Simulation summary

1. Rh3TeBr7 (space group P3m1): r²SCAN+rVV10 formation enthalpy -0.5 eV per atom
2. Ba3Au4Al4 (space group Cmcm): DFT-r2SCAN formation enthalpy -0.7 eV per atom
3. monoclinic Cs2CePaSe4 (space group P2/m): r²SCAN+rVV10 formation enthalpy -1.8 eV per atom
4. orthorhombic Ni14IrSn (space group Amm2): DFT-r2SCAN formation enthalpy 0.0 eV per atom
5. rhombohedral AgSbTe2 (space group R-3m): r²SCAN+rVV10 formation enthalpy -0.1 eV per atom; vs experimental value: AgSbTe2 (Fm-3m): formation enthalpy = -44.5 kJ/mol (298 K, EMF)
6. orthorhombic SrAgPaS4 (space group Imma): r²SCAN+rVV10 formation enthalpy -1.6 eV per atom
7. hexagonal Zr2NiAsP (space group P63/mmc): DFT-r2SCAN formation enthalpy -1.3 eV per atom
8. Cs3Mn2Br7 (space group I4/mmm): r²SCAN+U+rVV10 formation enthalpy -1.7 eV per atom
9. La3Ni7Au2 (space group R-3m): DFT-r2SCAN formation enthalpy -0.3 eV per atom
10. rhombohedral Ca2Pt6SiB (space group R-3m): DFT-r2SCAN formation enthalpy -0.9 eV per atom
11. triclinic MgMn5Ti(PO4)6 (space group P1): r²SCAN+U formation enthalpy -2.5 eV per atom
12. tetragonal Ti2Co2Zn (space group P4/mbm): DFT-r2SCAN formation enthalpy -0.2 eV per atom
13. trigonal Zr3AlCN (space group P-3m1): DFT-r2SCAN formation enthalpy -1.1 eV per atom
14. Li2SnSe3·7H2O (space group P-1): r²SCAN+rVV10 formation enthalpy -1.1 eV per atom
15. rhombohedral Rb2MgMnCl6 (space group R-3m): r²SCAN+U+rVV10 formation enthalpy -2.1 eV per atom
16. tetragonal LaIr2Zn4 (space group P42/mnm): DFT-r2SCAN formation enthalpy -0.5 eV per atom
17. BaCaN (space group P3m1): r²SCAN+rVV10 formation enthalpy -0.7 eV per atom
18. C10H8O8Zn (space group C2/c): r²SCAN+rVV10 formation enthalpy -0.7 eV per atom
19. Mg3NiPt2 (space group Cmmm): DFT-r2SCAN formation enthalpy -0.6 eV per atom
20. rhombohedral As4Te3 (space group R-3m): r²SCAN+rVV10 formation enthalpy 0.0 eV per atom
21. hexagonal ZrPdAg (space group P63/mmc): DFT-r2SCAN formation enthalpy -0.4 eV per atom
22. KTa(AsO4)2 (space group C2/m): DFT-r2SCAN formation enthalpy -2.0 eV per atom
23. orthorhombic Ti (space group Cmcm): DFT-r2SCAN formation enthalpy 0.0 eV per atom
24. fcc In: DFT-r2SCAN formation enthalpy 0.0 eV per atom